{"compound": "O5PTa", "system": "(100) thin film, approximately 10 Å thick, indexed in the unit cell of the ordered structure", "method": "PBEsol", "conduction band minimum below the vacuum level [eV]": 5.04}
{"compound": "SSe3W2", "space_group": "Pmn21", "system": "freestanding sheet, thickness 1 layer", "method": "LDA", "remark": "doubtful", "conduction band minimum below the vacuum level [eV]": 3.91}
{"compound": "α-lithium gallate", "system": "(11-20) surface plane, 7.2 Å thin film", "method": "LDA", "conduction band minimum below the vacuum level [eV]": 3.54}
{"compound": "SSeZr", "space_group": "P3m1", "system": "freestanding sheet, thickness of 3 layers", "method": "LDA", "remark": "doubtful", "conduction band minimum below the vacuum level [eV]": 5.46}